1. wurtzite AlN, Os substituting for Al, charge -2, spin 3/2, about C3v symmetry, nucleus: Os with 4 N at 2.10 to 2.21 Å, part of the defect and with the most spin: PBEsol on HSE06 geometries Voronoi spin population of the atom 1.781 electrons
2. amorphous In-Zn oxide (In:Zn = 1:5), O atom (bonded to 1 In and 3 Zn at 1.94 to 2.16 Å), defect-free, quenched sample 4: r2SCAN with semicore states (remark: such values missed their lab check; a learned potential made the glass) C_Q (e²qQ/h) of ¹⁷O -2.67 MHz
3. TiO₂-terminated (001) face of tetragonal SrTiO₃, bare to begin with, after each of 5.0 O per nm² is replaced by 2 Cl, 1.21 nm² slab cell: HSE06//r2SCAN+rVV10 (remark: a rebuilt layer, which a real surface needn't reach) HOMO level of the slab's upper half relative to vacuum -7.80 eV, lowest empty level of the top half of the slab, measured from vacuum -4.29 eV
4. loss of one O atom from adsorbed MoOCl₃ to the Mo(110) surface, leaving MoCl₃* and O*, at a silicon precoverage of 10.7 atoms per nm², slab cell with a surface area of 1.12 nm²: harmonic transition-state theory on rev-vdW-DF2 (remark: this method missed its lab check on clean surfaces' barriers; the surface itself rearranges; only an estimate, as no saddle converged; may be too fast, as any rise to the separated fragments isn't counted) decadic logarithm of the forward rate coefficient in s⁻¹ at 200 °C 11.8, decadic logarithm of the forward rate coefficient in s⁻¹ at 300 °C 11.9, decadic logarithm of the forward rate coefficient in s⁻¹ at 400 °C 11.9, log10 of the reactive sticking coefficient at 300 °C 0.0
5. amorphous phase of InGaZnO₄ (3 K/ps quench), H on metal at an O vacancy holding two H (charge +2): r2SCAN (remark: such values missed their lab check, which had only other elements; a learned potential made the glass; some sites include a lasting rearrangement of the glass) mean magnitude of the ²H quadrupolar coupling constant C_Q over 8 sites 0.058 MHz, lowest absolute value of C_Q(²H) across 8 sites 0.029 MHz, ²H C_Q magnitude (max. of 8 sites) 0.079 MHz, site-to-site variation in the absolute ²H quadrupole coupling constant C_Q (1σ, 8 sites) 0.016 MHz
6. ordered AlSb₀.₁₂₅As₀.₈₇₅ (F4̄3m, #216), Bi substituting for Al, ordered alloy, 16e site, 4 As neighbours at a mean 2.48 Å: DD-RSH-CAM (remark: spin-orbit coupling matters here, and is left out; a charge may not be stable) E(2+/+) - E_VBM 0.29 eV, E_CBM - E(2+/+) 1.49 eV
7. free monolayer of h-BN, one impact of a neutral 5 eV O atom, incident along the normal, aimed at a point 0.1 Å from the highest B atom, on a line that passes 0.10 Å from B at the top and 1.38 Å from N at the top, slab at 0 K: r2SCAN molecular dynamics (remark: not checked against measurements; one trajectory, not a mean) final polar angle of the scattered O atom relative to the surface normal 29 °, scattering angle of reflected O relative to the incident direction 151 °
8. low-cristobalite SiO₂(101) (single-silanol coverage: 4.9 nm⁻²), band of the O-H stretch of hydrogen-bonded OH bonded to Si (2 modes per cell) at the reacting site before the step B-O-H* + HfCl4 → B-O-HfCl3* + HCl (earlier: BCl3 binds at O-H and loses Cl as HCl, then H2O replaces the grafted group's Cl with OH, releasing HCl (twice)), 1.6 nm² per periodic cell: rev-vdW-DF2 (remark: not checked against measurements) I_IR per cell (E ⊥ surface) 160 km/mol
9. alpha-Al₂O₃, Ca–F defect pair (Ca_Al–F_O), charge +1, spin 1/2, about C1 symmetry, nucleus: Al with 6 O at 1.85 to 1.97 Å, 1.87 Å from the atom with the most spin: DD-PBE0 on HSE06 geometries (remark: the isotropic part lacks core polarization) isotropic ²⁷Al HFCC -12.3 MHz, ²⁷Al anisotropic hyperfine constant b (A∥ = a + 2b) 0.75 MHz
10. CF₂CCHCCF* → CCCHCCF₂* + F* step on a θ-CuAl₂(101) slab with mixed Al/Cu termination: optB88-vdW//rev-vdW-DF2 (remark: the same calculation in rev-vdW-DF2 missed its lab check; the surface itself rearranges) E_TS − E_IS, with the adsorbed reactant as initial state 0.70 eV, transition-state energy relative to the gas-phase reactant -3.26 eV
11. o-HfO₂ (Pca2₁, #29), Ti–O defect pair (Ti_Hf–Oᵢ), charge +2, at a 3-fold site of O, C1 symmetry, local vibrational mode: the 2nd highest of 2, mainly a stretch of O-O: RPBE at r2SCAN's lattice (remark: its lab check passed, but had no case like this) harmonic vibrational wavenumber 831 cm⁻¹
12. 4H-SiC, P–vacancy defect pair (P_C–V_C), at two h-type C lattice sites, spin moment 1 μB in the 0 charge state and 0 μB in the -1 charge state: HSE06 (remark: one charge is never the lowest (negative U)) total mass-weighted distortion ΔQ (0/-1) 2.74 amu^½ Å, largest single-atom relaxation between charge states 0 and -1 0.45 Å
13. WC (P-6m2), free-standing 3.06 nm thick (11-20) film, 21 atomic layers: PBEsol + non-self-consistent spin-orbit coupling on rescaled r2SCAN geometries (remark: functionals differ widely on its moments) g(E_F), electronic density of states per atom at the Fermi level 0.222 states/(eV atom)
14. the gas-phase protolysis Si(CH3)4 + CH3SH → Si(CH3)3(SCH3) + CH4: transition-state theory with Eckart tunneling on ωB97M-V//ωB97X-D3(BJ) (remark: this method missed its lab check on rates) log10 per-collision reaction probability (HPL, 100 °C) -36.3, log10 per-collision reaction probability (HPL, 200 °C) -29.7, log10 per-collision reaction probability (HPL, 300 °C) -25.3, log10 per-collision reaction probability (HPL, 400 °C) -22.3
15. reaction Co(EtCp)2* → Co(cyclo[C(CHCH3)CHCHCHCH])(EtCp)* + H* on Si-terminated CoSi2(111) precovered with 8.1 H per nm², slab cell with a surface area of 1.49 nm²: RPBE//rev-vdW-DF2 (remark: the layer has a lower arrangement that the search missed; it binds differently on the clean surface) change in apparent activation energy relative to the clean surface, both measured from the gas phase 0.31 eV
16. GaSb (F4̄3m, #216), Mg substituting for Ga at the Ga core of a 30° Shockley partial, Burgers vector 1/6⟨112⟩, line along ⟨110⟩, glide plane (111), core structure: glide set, with its core atoms paired along the line, one defect per 17.3 Å of line: HSE06 on r2SCAN geometries (remark: not checked against measurements; an electronic state is unsure) equilibrium charge state q at the dislocation core for E_F = E_VBM + E_g/2 -1 e, most stable charge state in the bulk with the Fermi level at mid-gap -1 e
17. TiN(100) (clean surface), surface Ti atom (bonded to 5 N, and to C of the adsorbate; 0.2 Å above the adsorbate-free surface's top heavy atom) beside the adsorbed product of the step InMe3 → InMe2* + Me*, θ = 0.86 nm⁻²: r2SCAN+rVV10 (remark: the product may have lower forms) minimum bond distance r_min(Ti–N) 2.11 Å, longest Ti-N bond distance 2.30 Å, r(Ti_surf–C_ads) 2.14 Å
18. Ir(acac)(CO)2 adsorbed on Ir(211) precovered with 2.2 B per nm², 1.82 nm² cell, acac: acetylacetonate: RPBE//rev-vdW-DF2 (remark: the same calculation in rev-vdW-DF2 missed its lab check on clean surfaces) adsorption energy (negative values indicate binding) -1.83 eV
19. TaN (P-6m2), Br migration by the interstitial mechanism, at rest Br takes a site of N and pushes that atom out, in the fastest direction, along [001], under 1 bar of Br2, as if the solution stayed dilute and no compound formed: RPBE + harmonic transition-state theory on rescaled r2SCAN geometries and vibrations (remark: not checked against measurements; the small cell strains the interstitial, raising its energy; the small cell strains the saddle, raising its energy; a lower path may have been missed; reaching this path from the most stable site may cost more) common logarithm of the permeability coefficient in atoms per metre per second at 100 °C -205.0, common logarithm of the permeability coefficient in atoms per metre per second at 400 °C -106.2, common logarithm of the permeability coefficient in atoms per metre per second at 800 °C -60.3
20. diamond cubic Si (Fd3̄m, #227), Au–Mn defect pair (Au_Si–Mnᵢ), charge +1, spin 3/2, about C3v symmetry, nucleus: Si with 3 Si at 2.35 to 2.37 Å, 1 Au at 2.50 Å and 1 Mn at 2.72 Å, 2.72 Å from the atom with the most spin, mean of 3 alike: PBEsol on HSE06 geometries (remark: may be spin-contaminated; sensitive to the k-mesh) Voronoi spin population of the atom -0.057 electrons
21. CuAu-I ordered In₀.₅Ga₀.₅As, Cr substituting for Ga, N↑ − N↓ equivalent to 3 μB at q = 0 and 4 μB at q = -1: HISS (remark: from an extrapolated curve; such values missed their lab check) ΔE_rel at q = 0, initial geometry q = -1 0.15 eV, dimensionless Huang–Rhys coupling constant S for the defect relaxing in charge state 0 from its charge -1 geometry 11
22. an extra Co atom in amorphous MgSiO3, Fermi level at mid-gap: PBEsol on r2SCAN geometries (remark: not checked against measurements; a learned potential made the glass) minimum-energy charge state q 1 e
23. rock-salt MgO, V_Mg, q = -2: HSE06 (partly with r2SCAN force constants) + T-matrix (remark: not checked against measurements; the defect's scattering is probably a little low; a charged defect's resonance can depend on the cell's size; the change in the bonds probably reaches beyond the atoms calculated; a lower structure may have been missed; this charge state may not be the stable one) lowest resonance frequency in phonon scattering from the phase shifts, including broad resonances 7.5 THz
24. oxygen interstitial close to the amorphous HfO₂/amorphous SiO₂ interface, depth of 3.4 Å in amorphous HfO₂ from interface 2, 2 O neighbor(s) in charge state +2, 4 Hf neighbor(s) in charge state -2, E_F = E_VBM of a-HfO₂, referenced to molecular O₂: HISS (remark: one site in one model; its depth differs with its charge; not checked against measurements) E_form(q = +1) 0.36 eV
25. orthorhombic Sb₂S₃, As substituting for Sb, Wyckoff 4c, CN = 5 (S), d_avg = 2.70 Å: r2SCAN+rVV10 shortest As–S bond length, q = +2 2.25 Å, displacement of As from the lattice site in charge state +2 0.41 Å, shortest As–S bond length, q = 0 2.25 Å, displacement of As from the lattice site in charge state 0 0.30 Å, shortest As–S bond length, q = -2 2.27 Å, displacement of As from the lattice site in charge state -2 0.82 Å
26. Ni on W's site beside a vacancy of S in free-standing monolayer 2H-WS2: r2SCAN+rVV10 (remark: such values missed their lab check) E(-/2-) - E_VBM 2.51 eV, E_CBM - E(-/2-) -0.54 eV, (-1/-2) charge transition level relative to the vacuum level -3.44 eV
27. aqueous Al-N scission with HF as the etching species (AlCl₂(H₂O)-NHAl(OH)₂(H₂O) cluster for AlN), 3 added explicit waters, c(etchant) = 1 mol/L, via initial addition of the new group to the metal: r2SCAN-D4/SMD//B3LYP-D4 (remark: this method missed its lab check; the change with temperature is unreliable; the metal has fewer neighbors than in many solids, so may react far more easily than its film; the metal may hold too few waters; ωB97M-V's barriers on metals are below measured ones; forms with a further bridge, which can be much lower, were left out) per-bond log10 TST rate (rate in s⁻¹) for 1 M etchant at T = 80 °C 4.4
28. W (Im3̄m, #229), random distribution of Pt on the W sublattice, concentration of 12.0 per 100 host sites: PBEsol density 19.8 g/cm^3, volume change relative to the perfect crystal with the same number of lattice sites (uncertainty at least 0.5 percentage points) -0.1 %
29. amorphous In-Ga-Zn oxide (In:Ga:Zn = 3:2:1), In atom (neighbours O at 2.03, 2.07, 2.14, 2.14 and 2.31 Å; nearest metal In at 3.02 Å; 2.53 Å from the defect) at an O vacancy with one H 3.1 Å away (charge 0; as H on metal; the missing O was bonded to 2 In and 2 Ga; the metals nearest to the vacant site are Zn at 2.2 Å, In at 2.2 Å, In at 2.3 Å, In at 2.5 Å and Ga at 3.6 Å): HSE06 on r2SCAN geometries (remark: a learned potential made the glass; it may ionize in a larger cell; this form is never the stable one in HSE06) site-projected s spin magnetisation (PAW sphere) 0.008 electrons, p contribution to the atom's net spin in its projector augmented-wave (PAW) sphere 0.001 electrons, d contribution to the atomic spin moment inside the PAW sphere 0.001 electrons
30. inward migration of atomic hydrogen at the (101̄1) surface of ruthenium, adsorbed hydrogen at 10.6 atoms per nm² (7 per cell), only the most loosely bound atom below the surface, moving from its most favorable site at most 2.15 Å deep to the most favorable one between 2.15 and 4.3 Å deep: rev-vdW-DF2 (remark: not checked against measurements) overall barrier height excluding zero-point energy 0.69 eV, ΔZPE‡ 0.04 eV, ν_0(300 °C) 9.2e+12 s⁻¹
31. LaCl₃ surface with (101̄0) orientation, reaction La(PEt3)* + PEt3(g) → La(PEt3)2* at a top La atom (originally bonded to 8 Cl), 1.96 nm² slab cell: HSE06-D3(BJ)//r2SCAN+rVV10 (remark: not checked against measurements; a state may be metastable) reaction energy of ligand uptake -0.52 eV
32. Se-substituted tetragonal ZrO₂ (P42/nmc) with Se on 3.12% of the anion sites, no external stress, supercell composition Zr₃₂O₆₂Se₂: HSE06 (remark: the same calculation in r2SCAN+rVV10 missed its lab check; the tetragonal cell is distorted, and is tetragonal only on average; the cell is held, and may deform if free) ε_r^S (static, mean) 32.2, lowest principal static κ at fixed strain 20.6, intermediate principal static dielectric constant at constant strain 35.4, maximum principal static dielectric constant, strain-clamped 40.7